Calculated properties

A sheet of MgCl2 (Pmma) (2 layers) was studied in TPSS, where its electron effective mass equals 0.38 m_e.
Within PET-OMat-S+D3(BJ) (machine-learned potential), ordered W0.5Mo0.5Te2 (Cm, #8) is found to have a bulk modulus K of 50 GPa.
The (11-20) surface of ordered Cd0.5Zn0.5Te (P3m1, #156) (slab thickness = 4.5 Å) was studied in PET-OMAD-S (machine-learned potential), where its E_surf equals 0.22 J/m².
ordered GaP0.25As0.5Sb0.25 (P-42m, #111) was studied in r²SCAN, where its hole effective mass mh* harmonically averaged over directions equals 0.109 m_e, its VRH shear modulus G equals 45.34 GPa, its polycrystalline Young's modulus (Hill) equals 111.7 GPa, its elastic stiffness coefficient c11 equals 112.8 GPa, its elastic stiffness coefficient c12 equals 47.81 GPa and its elastic stiffness coefficient c13 equals 47.88 GPa.
Within MACE-MPA-0 (machine-learned potential), CrMo5Si2 (P-4m2, #115) is found to have a polycrystalline shear wave velocity of 3.705 km s⁻¹ and a Debye characteristic temperature from elastic data of 505.6 K.
Within PBEsol, the (11-20) surface of ordered In0.2Ga0.8As0.8Sb0.2 (R3m, #160) (slab thickness = 4.1 Å) is found to have an ionization energy of 5.12 eV.
The Hf(Y) defect (site 2 of 2) in ordered YTa0.5Nb0.5O4 (C2, #5) (1 of 4 replaced) was studied in r²SCAN, where its calculated largest gap near EF equals 3.626 eV and its calculated HOMO-LUMO energy gap ΔEHL equals 0.000 eV.
Within PBEsol, Ge substituting for Al in SrAl2Si2 (P-3m1) (1 in 12) is found to have a substitution energy of 0.52 eV.
Within PBE, the neutral Va(Cr) defect in HfZrCrN3 (P3m1, #156) (24-site supercell) is found to have a N(E) within ~0.4 eV of EF of 0.278 states/eV per atom, a near-EF spin polarization of -20.31 %, a total spin magnetic moment of the cell of 5.071 μ_B and a maximum atom-resolved spin moment of 1.923 μ_B.
Within r²SCAN, the neutral Va(Al) defect (site 1 of 3) in ordered ZnIn0.5Al1.5O4 (P1, #1) (28-site supercell) is found to have a total spin magnetic moment of the cell of 3 μ_B and a maximum atom-resolved spin moment of 0.550 μ_B.
Within PBE+D3, the C(N) defect in Ca4In2N (I41/amd, #141) (1 of 4 replaced) (remark: doubtful: it includes the strain energy of another functional's geometry) is found to have a substitution energy of 3.44 eV.
Within r²SCAN, Sb substituting for Te in β-Ag2Te (P21/c) (1 in 8) is found to have a unit cell dimension a of 7.968 Å, a lattice constant b of 4.484 Å, a c-axis lattice parameter of 9.067 Å, an average of the 8 shortest interatomic distances from the doping site of 2.894 Å and a relative change in mean atomic volume of -0.994 %.